Simulation summary

Measurements on unstrained ZrO2 (phase not stated) find a refractive index of 2.19.
Q: What does HSE06+BSE give for ZrO2 [Pca21] (+1.5% shear strain between [010] and [100])?
A: The n$_{BSE}$(589 nm) is 2.341.

Q: What does PET-OMat-S (machine-learned potential) give for Mg2Co2Ga3 [C2/m]?
A: The softest optical mode frequency at q = 0 (negative if unstable) is 93.94 1/cm.